Computed values

Compound	Space group	Case	Method	e²qQ/h for ⁶⁹Ga [MHz]	∫(ρ↑ − ρ↓) dV over the atom's Voronoi cell [electrons]
wurtzite GaN	P6$_3$mc	Ru$_\text{Ga}$ center, charge +2, spin 1/2, about Cs symmetry, nucleus: Ga with 4 N at 1.93 to 2.03 Å, 3.26 Å from the atom with the most spin	r²SCAN on HSE06 geometries	28.1	0.009
β-Ga2O3	C2/m	Ca on Ga's site next to N on O's site, charge +3, spin 1/2, on the O site with 3 Ga at a mean 1.91 Å and the Ga site with 6 O at a mean 2.00 Å, about C1 symmetry, nucleus: Ga with 5 O at 1.84 to 2.15 Å, 2.72 Å from the atom with the most spin	DD-PBE0 on HSE06 geometries	37.0	0.005